HSE gives V2N (space group Pnnm) an enthalpy of formation of -1.07 eV/atom. Experimentally, V2N (P-31m) has a formation enthalpy of -264.5 kJ/mol (298 K). evGW@r2SCAN predicts that Cu2MnSiSe2Te2 (space group Fmm2) has a theoretical band gap of 1.19 eV.